When Ru at the coincidence-site interface joining W(001) to TiN(001) (one solute atom per 0.80 nm², matched at 8:9 surface cells, rotated by 45°, TiN strained by -0.2% and -0.2%) is calculated with PBEsol (remark: the same calculation in r2SCAN missed its lab check; an idealized interface, with no sites tried inside the TiN), the free-surface minus interface segregation energy per solute atom (Rice-Wang, negative = embrittling), with the solute on the W fracture surface is -0.27 eV. When a Ga atom (bonded to 4 O at 1.81 to 1.92 Å) in amorphous indium gallium zinc oxide with an atomic ratio of In:Ga:Zn = 1:2:1 (defect-free, quenched sample 5) is calculated with r2SCAN (remark: such values missed their lab check; a learned potential made the glass), the ⁷¹Ga C_Q is -12.1 MHz and the η (EFG) is 0.87. We ran RPBE on rescaled r2SCAN geometries on cleavage through a sheet of W on Ir sites in the (111) plane of Ir (space group Fm-3m) (3.91 W per nm² or 1 per 4 primitive cells of the plane, neutral cell, cut between atomic planes 2.22 Å apart) (remark: not checked against measurements) and found that its relaxed work of separation W_sep (both surfaces combined) is 4.45 J m⁻². When the gas-phase oxidative-addition pathway from Mo(C6H6)(CO)2 + CH4 to MoH(C6H6)(CH3)(CO)2 is calculated with ωB97X-D3(BJ) (remark: the path may end in a higher isomer of the product), the distance in the product between the formerly bonded C and H atoms is 3.66 Å, the Mayer's bond order for the ruptured carbon-hydrogen bond in the reaction product is 0.00, the product Mo-C bond length (bond formed by the reaction) is 2.26 Å, the Mayer's bond order for the new molybdenum-carbon bond in the reaction product is 0.99, the product Mo-H bond length (bond formed by the reaction) is 1.70 Å and the Mayer's bond order for the new molybdenum-hydrogen bond in the reaction product is 0.79. When the band of the bend of OH bonded to Ga (the lower in wavenumber of 2 such; one mode per cell) at the reacting site after the step O-GaMe2* + H2O → O-GaMe(OH)* + CH4 (earlier: GaMe3 binds at O-H and loses Me as CH4) on amorphous InGaZnO4 with 6.9 OH per nm² (1.2 nm² cell) is calculated with PBEsol (remark: such values missed their lab check in r2SCAN+rVV10; one small patch, and a learned potential made the glass; the product may have lower forms), the harmonic frequency is 842 cm^-1. When the reaction 1/2 Br2(g) → Br(surface) on aluminum (100) surface, bare before adsorption, with 12.6 × 10¹⁴ Br atoms/cm² adsorbed (1.27 nm² cell) is calculated with rev-vdW-DF2//r2SCAN+rVV10 (remark: r2SCAN+rVV10 missed its lab check; a rebuilt layer, which a real surface needn't reach), the coverage-averaged reaction energy, 0 → this coverage is -1.78 eV and the average ΔE of reaction over the coverage range from 9.4 per nm² to the present coverage is -1.66 eV. When ZrO2 in space group Pca2₁ (No. 29) ((011) film at -1% biaxial strain, uniform polarization reversal with the polar and spacer layers swapping roles) is calculated with LDA (remark: not checked against measurements), the barrier height for polarization switching is 36.9 meV per formula unit and the ferroelectric polarization P_s along c, half of the total reversal 2P_s is 58.2 μC/cm2. When Zr on Al's site next to interstitial N in wurtzite AlN (space group P63mc) (charge -2, Cs symmetry, local vibrational mode: the 3rd highest of 3, mostly of atoms other than the defect's N) is calculated with r2SCAN, the E_kin(atom)/E_kin(mode) for N at 2.31 Å from the defect N (larger ratio of 2 such atoms) is 0.70, the fractional contribution to the mode kinetic energy from an Al atom in the neighbourhood of the defect is 0.12, the fraction of the mode's kinetic energy localized on the defect's N atom is 0.06 and the fractional contribution to the mode kinetic energy from the lesser contributor of 2 nitrogen atoms 2.31 Å from the defect's nitrogen is 0.06. When polar orthorhombic (Pca21) HfO2 with Y on 12.5% of the cation sites and compensating vacancies on 3.12% of the O sites, with the dopants filling adjacent cation planes in turn, normal to the polar phase's b axis (stress-free, Hf28Y4O62 cell) is calculated with r2SCAN+rVV10 (remark: not checked against measurements), the VRH bulk modulus is 211 GPa and the arithmetic mean of the Voigt and Reuss shear moduli is 100 GPa. When the reaction Al(hfac)* → Al* + hfac* on Al-terminated θ-CuAl2(001) precovered with 8.2 F per nm² (1.83 nm² cell, hfac: hexafluoroacetylacetonate) is calculated with harmonic transition-state theory on optB88-vdW//rev-vdW-DF2 (remark: the same calculation in rev-vdW-DF2 missed its lab check on clean surfaces' barriers; the surface itself rearranges; the layer rearranges into a lower form than its reference; an adsorbed state may be short-lived; the barrier may be too high, as the path starts above the reactants' lowest state; the layer rearranges into a higher form than its reference, and a lower one may exist; may include a further rebuilding of the surface), the log10 of the reverse rate constant in s⁻¹ at 300 °C, per site at unit coverages is 0.9. We ran TASK on N on Ge's site with added H near the interface of pseudomorphic Si0.5Ge0.5 on Si(001) (3.1 Å into the Si0.5Ge0.5 from interface 1) (remark: one site in one model; shallow levels aren't counted; the passivant doesn't stay bonded at the defect) and found that its equilibrium charge state with E_F = E_VBM of Si0.5Ge0.5 is 0.00 e and its equilibrium charge state with E_F at the conduction band edge of Si0.5Ge0.5 is -1 e. When a free-standing 1.27 nm thick (101) film of Al3Os2 (space group I4/mmm, tetragonal) (21 atomic layers, both faces Al-terminated and cut 0.59 Å above the next Al layer, 300 K, current along [1-1-1]) is calculated with r2SCAN (remark: not checked against measurements; magnetic here, unlike the bulk, perhaps spuriously; functionals differ widely on its moments), the width-normalized ballistic conductance is 3.50 G₀/nm, the Sharvin conductance per unit area is 0.213 ×10¹⁵ S/m², the ratio of ballistic conductance per cross-sectional area to that of the bulk is 0.709, the conductivity relative to bulk at the same constant relaxation time is 0.542 and the percentage of ballistic conductance carried by majority-spin electrons is 51 %. When the etch step (*Ge)(*GeH)2Ge• + SF4(g) → (*Ge)(*GeH)2GeF + SF3(g) (the dangling bond taking F from SF4) on H-terminated Ge(110) (one H per surface Ge atom) (1.36 nm² cell) is calculated with RPBE//r2SCAN+rVV10 (remark: not checked against measurements; a structure isn't fully relaxed), the overall reaction energy (isolated reactants to isolated products) is -0.82 eV and the energy required to desorb the volatile reaction product is -0.08 eV. We ran binary-encounter-Bethe (BEB) theory on G0W0 levels//ωB97X-D3(BJ) on gaseous CoCl(tmeda) (name: chloro(tetramethylethylenediamine)cobalt) (remark: not checked against measurements) and found that its total ionization cross section at an incident electron energy of 50 eV is 29.1 Å², its total ionization cross section at an incident electron energy of 70 eV is 31.1 Å², its total ionization cross section at an incident electron energy of 100 eV is 30.8 Å², its total ionization cross section at an incident electron energy of 200 eV is 25.3 Å², its total ionization cross section at an incident electron energy of 500 eV is 15.4 Å² and its total ionization cross section at an incident electron energy of 1000 eV is 9.53 Å². We ran transition-state theory on ωB97M-V//r2SCAN+rVV10 on the reaction O-H* + CoCp(CO)2 → O-Co(CO)2* + CpH (first ligand exchange) on hydroxylated α-Al2O3(0001) with 15.3 bridging OH/nm² (1.37 nm² cell) (remark: r2SCAN+rVV10 missed its lab check on barriers) and found that its log10(k/s⁻¹) from the adsorbed state at 100 °C is -25.9, its log10(k/s⁻¹) from the adsorbed state at 200 °C is -17.7, its log10(k/s⁻¹) from the adsorbed state at 300 °C is -12.4 and its log10(k/s⁻¹) from the adsorbed state at 400 °C is -8.7. When the reaction Ni(EtCp)2* → Ni(EtCp)* + (EtCp)* on Ni/Si-terminated NiSi(111) precovered with 2.6 H per nm² (1.54 nm² cell) is calculated with optB88-vdW//rev-vdW-DF2 (remark: the same calculation in rev-vdW-DF2 missed its lab check on clean surfaces' barriers; any barrier to entering the layer is left out; DFT didn't follow the whole path), the apparent activation barrier, referenced to the gas-phase reactant is -0.52 eV. When an O atom (in C2H3O2, which has no bond to the surface; bonded to C; accepting 2 H bonds from N; one of 2 alike) of reacted acetic acid (split into C2H3O2 (with no bond to the surface) and H (on N)) on GaN(0001), with NH2 on three in four of the top Ga atoms and NH3 on the rest (coverage 0.95 per nm²) is calculated with r2SCAN on r2SCAN+rVV10 geometries (remark: the slab has an unscreened polarization field; other products may be lower), the initial-state Bader charge of O (no core hole) is -1.27 e, the final-state partial charge on O from Bader analysis, including the charge of the core hole is -0.72 e, the Bader electron gain ΔN of the adsorbate in response to core ionization (overestimates the transferred charge) is 0.12 and the range (max − min) of O 1s shifts over like atoms in the initial-state approximation is 0.19 eV. We ran r2SCAN-D4//ωB97X-D3(BJ) on the gas-phase abstraction Zn(C2H5)2 + CH3 → Zn(C2H4)(C2H5) + CH4 (remark: the same calculation in ωB97M-V missed its lab check on activation energies) and found that its enthalpy barrier at 298 K with respect to the free reactants on the doublet potential energy surface is 24.9 kJ mol⁻¹. When the reaction Si-Si + HCl → Si-Cl + H-Si of one molecule with one Si-Si bond in hydrogenated amorphous silicon, with 10% H (modelled as H12Si108) (at one 2.29 Å bond picked as typical, with the attacked Si bonded to 1 H and 3 Si, and the leaving Si to 4 Si at angles of 103°, 113° and 123° to the bond, in the product) is calculated with r2SCAN+rVV10 (remark: a learned potential made the glass; other bonds change too; the attacked bond doesn't fully break), the separation between the attacked Si and the departing Si is 2.29 Å, the distance between the attacked Si and the Cl of the molecule is 2.38 Å, the distance of the transferred hydrogen atom from the molecule's chlorine atom is 3.03 Å and the r(leaving Si···transferred H) is 1.65 Å. We ran HSE06 ΔSCF on r2SCAN+rVV10 geometries on a surface O atom (bonded to H and Sn, and to Sn of the adsorbate; donating an H bond to O; 0.1 Å above the adsorbate-free surface's top heavy atom) beside the adsorbed product of the step (O)2Sn(NMe2)2* + H2O → (O)2Sn(NMe2)(OH)* + HNMe2 (earlier: Sn(NMe2)4 binds at O-H and loses NMe2 as HNMe2, then the grafted group loses NMe2 as HNMe2 to another O-H) on hydroxylated rutile-phase SnO2(110) with 4.7 on-top OH and 4.7 bridging OH per square nanometre (coverage 0.78 per nm²) (remark: its lab check passed, but had no case like this; one NMe2 had taken a further hydrogen beforehand, which the equation doesn't show; the product may have lower forms) and found that its O 1s core-level binding energy (CLBE, from the surface's pre-adsorption vacuum level, aligned to one measured peak) is 537.19 eV and its E_B(O 1s) − E_B(substrate O 1s) is 1.16 eV. When a C atom (in C3NiO3; bonded to O and Ni, and to 3 W of the surface; one of 2 alike) of the adsorbed product of the step Ni(CO)4 → Ni(CO)3* + CO* on bare W(110) (coverage 0.88 per nm²) is calculated with r2SCAN on r2SCAN+rVV10 geometries (remark: the product may have lower forms), the initial-state Bader charge of C (no core hole) is -0.05 e, the final-state partial charge on C from Bader analysis, including the charge of the core hole is -0.65 e, the Bader electron gain ΔN of the adsorbate in response to core ionization (overestimates the transferred charge) is 1.06 and the range (max − min) of C 1s shifts over like atoms in the initial-state approximation is 0.33 eV. We ran RPBE on Al diffusion along the coincidence interface of Ru(0001) with Si-terminated 3C-SiC(111) (matched at 4:3 surface cells, rotated by 30°, SiC strained by 1.4% and 1.4%) (remark: the same calculation in r2SCAN missed its lab check; an idealized interface) and found that its activation energy Q for diffusion parallel to [2-1-10], incl. any defect formation is 3.54 eV and its activation energy Q for diffusion parallel to [01-10], incl. any defect formation is 3.54 eV. When a Zn atom (bonded to 4 O at 1.91 to 2.00 Å; 2.4 Å from the defect's centre; 6.6 Å into the amorphous In3GaZn2O8 from the interface) at interstitial H (charge +1; 6.8 Å into the amorphous In3GaZn2O8 from the interface) in a stack of amorphous Al2O3 on amorphous In3GaZn2O8 is calculated with r2SCAN ΔSCF on HSE06 geometries (remark: atoms' shifts narrowly missed their lab check; one small model of the interface), the core-level shift (CLS) of Zn 2p from its mean binding energy inside the pristine (defect-free) amorphous In3GaZn2O8 is 0.53 eV. When a shorted capacitor of polar (Pca21) Hf0.5Zr0.5O2 (001) between Ti-ended TiN(111) electrodes (8 cation planes thick, ordered alloy, rock-salt TiN strained to fit the film, abrupt single-domain model, polarization counted from cubic fluorite, with La in place of all the outermost cations and 1/2 O removed for each outermost cation at its top interface, polarized away from the top interface) is calculated with PBEsol on r2SCAN+rVV10 geometries (remark: not checked against measurements; the film became distorted at an interface), the through-thickness electric field in the film (positive along P, negative against it) is -7.6 MV/cm.